DFT results

DFT (PBEsol) gives a (010) slab of FeCoNi [Imm2] (d_slab = 7.0 Å) a D(E) averaged from about 0.2 eV below to about 0.2 eV above EF of 1.185 states/eV per atom, a spin polarisation in the vicinity of the Fermi level of -69.33 % and a largest single-site spin moment (m_max) of 2.798 μ_B.

PBE0@PBE predicts that B1 LiCl has a calculated Eg of 8.62 eV. In experiments on it, the band gap is 9.4 eV (NaCl structure).

DFT (r2SCAN) gives a (100) slab of ZrOSe [P4/nmm] (d_slab = 5.5 Å) a surface energy σ of 1.05 J m⁻².

DFT (PBEsol) gives a Cd atom occupying a Ga lattice site (Cd(Ga)) in GaAs [I-4m2] (-3% biaxial strain in the (001) plane, 1/16 doping) (remark: doubtful) a unit-cell edge length c of 5.920 Å.

DFT (r2SCAN) predicts that a Cl atom occupying a S lattice site (Cl(S)) in Zn2SSe [P-4m2] (1/8 substitution) (remark: doubtful) has a substitutional energy of 1.79 eV.

DFT (PBE) gives an O atom occupying a N lattice site (O(N)) (next to 2 Sc and 4 Zr) in Zr3ScN4 [Pm-3m] (1/16 substitution) a unit cell dimension a of 4.576 Å, a mean dopant-site bond length (CN = 6) of 2.353 Å and a relative change in mean atomic volume of 0.074 %.

PW91 predicts that a (100) slab of TaAs2 [C2/m] (d_slab = 8.1 Å) (remark: doubtful: it includes the strain energy of another functional's geometry) has a surface energy σ of 1.45 J m⁻².

DFT (PBE) predicts that PdNiGe [P4/nmm] (remark: doubtful: it includes the strain energy of another functional's geometry) has a formation energy per atom of -0.44 eV/atom.

r2SCAN0 predicts that neutral H in an interstitial position (H(i)) in wurtzite BP (supercell of 72 atoms) (remark: doubtful) has a net spin magnetization integrated over the cell of 1 μ_B.

DFT (PBE) gives a (11-20) slab of InAl4P3As2 [R3m] (d_slab = 8.0 Å) a CBM depth below vacuum of 4.16 eV.

DFT (r2SCAN) gives a B atom occupying a C lattice site (B(C)) in Nb2InC MAX phase (1/8 substitution) a D(E) averaged from about 0.4 eV below to about 0.4 eV above EF of 0.418 states/eV per atom.

DFT (PBE) gives a (110) slab of Mn3Al [Fm-3m] (d_slab = 8.1 Å) (remark: not the ground state; doubtful) an average nearest-neighbor distance of 2.420 Å, a height difference between the highest and lowest nuclei in the film of 6.442 Å and a shortest nearest-neighbor distance of 2.340 Å.

PBE0@PBE predicts that the (0001) surface of hexagonal La2O3 [P-3m1] (6.2 Å film) has an ionization potential of 7.14 eV.

PBE+D3 predicts that N substituting for O in LiAlO2 [P41212] (12.5% N) has a net spin magnetization integrated over the cell of 1 μ_B and a largest single-site spin moment (m_max) of 0.914 μ_B.

SevenNet-l3i5+D3(BJ) (machine-learned potential) gives a Si atom occupying a Ga lattice site (Si(Ga)) (site 1 of 4) in Ga4Se3S [P3m1] (1/16 substitution) a substitutional energy of 0.48 eV.

DFT (PBE) gives Ga substituting for Ge in Mn3Ge [P63/mmc] (1 in 6) (remark: doubtful) a D(E) averaged from about 0.4 eV below to about 0.4 eV above EF of 1.109 states/eV per atom, a spin polarisation in the vicinity of the Fermi level of 24.40 %, a net spin magnetization integrated over the cell of 28.68 μ_B and a largest single-site spin moment (m_max) of 1.624 μ_B.